Computed values

Formula	Symmetry	Theory	Mean distance from the Sb site to its 3 nearest neighbours [Å]
monoclinic AlB4N4Sb	Cm	rev-vdW-DF2	2.367
monoclinic B2NSb	C2/m	rev-vdW-DF2	2.396
monoclinic B6N5Sb	Cm	rev-vdW-DF2	2.453
monoclinic SbB7N8	Cm	PBE+D3(BJ)	2.106
monoclinic SiGe2Sb4	P21/m	DFT-r2SCAN	2.706
monoclinic SiGe5Sb8	Pm	DFT-PBE	2.733
Al3B3N5Sb	Cm	DFT-PBEsol	2.410